Q: What does PBE+D3 give for BiF3 (Pnma)?
A: The calculated lowest direct band-gap energy E_dir is 5.151 eV.

Task: estimate the r²SCAN+rVV10 result for a neutral vacancy on the selenium sublattice (site 2 of 7) in Mo4SSe7 (Pm) (24-atom cell, from the pure elements) (remark: doubtful: it includes the strain energy of another functional's geometry).
Answer: formation enthalpy 2.95 eV

Q: What does DFT (PBEsol) give for periclase (magnesium oxide)?
A: The formation energy from the elements is -2.79 eV atom⁻¹.
As measured, MgO (Fm-3m) has a formation enthalpy of -603 kJ/mol (from combustion enthalpy of the element).

Task: estimate the DFT (PBEsol) result for Zr2Cu(110) (I4/mmm) (6.8 Å film).
Answer: ⟨d_NN⟩ 2.722 Å, height difference between the highest and lowest nuclei in the film 4.384 Å and smallest interatomic separation 2.708 Å

Task: estimate the WC result for silicon-site indium (site 1 of 2) in NbTaSi2C4 (P3m1) (1 in 8).
Answer: electronic DOS in a window of about ±0.4 eV centered on the Fermi energy 0.344 states/eV per atom

Q: What does r2SCAN meta-GGA give for wurtzite zinc sulfide(11-20) (P63mc) (5.8 Å film)?
A: The electron affinity χ is 3.17 eV.
In experiments on ZnS (zincblende, F-43m), the electron affinity is 3.9 eV.

Task: estimate the DFT-LDA result for InGe2BiSe5 (P3m1).
Answer: calculated E_LUMO − E_HOMO 0.000 eV

Q: What does r²SCAN+rVV10 give for a sheet of MoReSe4 (Cm) (1 layer)?
A: The work function is 4.50 eV.

Q: What does PBE+D3(BJ) give for aluminum-site mercury in AlGaPSb (P3m1) (11.1% Hg) (remark: doubtful)?
A: The net magnetic moment of the simulation cell (spin only) is 0.113 μB and the largest single-site spin moment (m_max) is 0.020 μB.

Q: What does PBEsol+D3(BJ) give for Sb4Se3Te3(010) (C2/m) (4.1 Å film)?
A: The valence band maximum below the vacuum level is 5.06 eV.

Q: What does SCAN give for α-zirconium monosilicide (under -1.6% of biaxial strain in the (001) plane)?
A: The electronic DOS in a window of about ±0.4 eV centered on the Fermi energy is 0.278 states/eV per atom.

Q: What does DFT (PBE) give for Cd2CaP2(11-20) (P-3m1) (6.5 Å film)?
A: The surface energy per unit area is 0.75 J/m^2.

Task: estimate the DFT-LDA result for LaYAl2O6 (R32).
Answer: harmonic average of the effective mass of holes over crystal directions 0.982 m_e and largest normal-mode wavenumber at the simulation cell's Brillouin-zone center 777.1 cm⁻¹

Task: estimate the PET-OMat-S (machine-learned potential) result for iron (Fe) (Fm-3m).
Answer: Voigt–Reuss–Hill shear modulus 99.82 GPa, VRH-averaged elastic modulus E 229.0 GPa, C11 168.0 GPa, C12 78.19 GPa, C44 169.0 GPa and Poisson's ratio ν_H in the Hill approximation 0.147
Experiment gives Fe (Im-3m) a shear modulus of 82 GPa (polycrystal, electrolytic), a Young's modulus of 211.4 GPa (293 K, soft) and a Poisson's ratio of 0.293 (293 K, soft).

Q: What does PBE0@PBE give for AlGa3P4 (P-43m)?
A: The calculated bandgap is 2.89 eV.

Task: estimate the DFT (PBE) result for ZnHgIn4S8 (F-43m).
Answer: cell volume per atom 23.2 Å^3/atom

Q: What does MACE-MPA-0+D3(BJ) (machine-learned potential) give for Pb2Cs2Br5Cl (I4/mmm)?
A: The K_0 is 22 GPa.

Q: What does PET-OMat-S (machine-learned potential) give for SnGeSe2S2 (C2)?
A: The K_0 is 20 GPa.

Task: estimate the DFT (PBEsol) result for the (10-10) surface of CoPd (R-3m) (5.3 Å film).
Answer: ⟨d_NN⟩ 2.452 Å, height difference between the highest and lowest nuclei in the film 4.644 Å and smallest interatomic separation 2.367 Å

Q: What does DFT (PBE) give for anatase titanium dioxide(100) (5.7 Å film)?
A: The surface energy per unit area is 0.63 J/m^2.
When TiO2 (anatase, I41/amd) is measured, the mean surface energy is 0.7 J/m².

Task: estimate the r2SCAN meta-GGA result for aluminum-site gallium (14-fold site) in Al8Mn4Zr (I4/mmm) (6.25% Ga).
Answer: electronic DOS in a window of about ±0.4 eV centered on the Fermi energy 0.545 states/eV per atom

Q: What does vdW-DF-cx give for Cu4WTi3 (I4mm)?
A: The electronic DOS in a window of about ±0.4 eV centered on the Fermi energy is 0.651 states/eV per atom and the energy relative to the composition-weighted average of TiCu and WCu in their P4/nmm forms is -8.457 meV/atom.

Q: What does DFT (PBE) give for a neutral Sn vacancy in ZrSn3S8 (R-3m) (24-atom cell)?
A: The mean outward NN displacement Δr around the defect is -0.170 Å and the maximum change in position of a host atom is 0.829 Å.

Q: What does DFT (PBE) give for ZrHf4C2N3 (Imm2)?
A: The calculated bandgap is 0.00 eV.

Q: What does PBE+D3(BJ) give for a sheet of MoAsF (R3m) (2 layers) (remark: doubtful)?
A: The electron affinity χ is 5.10 eV.

Q: What does MACE-MPA-0 (machine-learned potential) give for GaAlSc2Mg2O8 (Pm)?
A: The K_0 is 160 GPa.

Task: estimate the DFT (PBE) result for the (11-20) face of dibarium nitride (Ba2N) (R-3m) (9.8 Å film) (remark: doubtful: it includes the strain energy of another functional's geometry).
Answer: surface energy per unit area 0.26 J/m^2

Q: What does DFT (PBE) give for RuReTi2(110) (Fm-3m) (6.6 Å film)?
A: The surface energy per unit area is 2.74 J/m^2.

Q: What does DFT (PBEsol) give for Cd substituting for Mg in MgCu2 (R-3m) (under -1.5% of biaxial strain in the (111) plane, 1 in 8)?
A: The unit-cell edge length a is 4.835 Å, the lattice constant c is 12.18 Å, the doped-site bond distance d_avg, averaged over the 16 nearest neighbours is 2.898 Å and the ΔV/V (per-atom volumes) is 0.110 %.

Task: estimate the MACE-MPA-0 (machine-learned potential) result for a neutral hydrogen interstitial in Al3AsSb2 (P-4m2) (24-atom cell, from the pure elements).
Answer: formation enthalpy 1.05 eV

Q: What does DFT (PBE) give for the (010) surface of TiSe (Pnma) (6.8 Å film)?
A: The work function is 3.98 eV.

Task: estimate the r2SCAN meta-GGA result for Mg2Cd2S3Te (Pm).
Answer: cell volume per atom 26.4 Å^3/atom